Simulation summary

| formula | space group | method | me* [mₑ] |
|---|---|---|---|
| Al2GaS3 | C2/m | PBEsol+D3(BJ) | 0.73 |